Computed values

MgAl2O4 in non-crystalline form, one Kr atom, static geometry at the minimum-energy site of one simulation cell, centre 2.12 Å from the closest atom of the guest-free glass, closest contact Kr···O = 2.61 Å / r²SCAN+rVV10 (remark: a learned potential made the glass; bonds of the glass change) / net charge on the Kr atom by Bader partitioning: -0.02 e / maximum atomic displacement of the glass: 0.77 Å / host strain energy: 0.92 eV
Sc2O3 in non-crystalline form, one Kr atom, at one cell's bottleneck, in a ring of 4 Sc and 4 O atoms, centred 1.62 Å from the nearest atom of the undisturbed glass, closest contact Kr to O 2.41 Å, at the transition state / r²SCAN+rVV10 (remark: a learned potential made the glass; bonds of the glass change; a lower path may be missing) / net charge on the Kr atom by Bader partitioning: -0.02 e / maximum atomic displacement of the glass: 1.06 Å / host strain energy: 3.01 eV